r2SCAN+rVV10 predicts that an O atom (bonded to H and C; donating an H bond to O) of intact adsorbed HCOOH on amorphous Al2O3 surface at a coverage of 7.2 OH per nm² (areal coverage of 0.90 per square nanometer) (remark: one small patch, and a learned potential made the glass; the surface is metastable, as it has a lower form; at best metastable, as a reacted form is lower) has a bond length d(O-H) of 1.04 Å, a bond length d(O-C) of 1.29 Å, a H···O distance of the donated hydrogen bond of 1.51 Å and a vertical distance above the highest heavy atom of the adsorbate-free surface of 0.9 Å.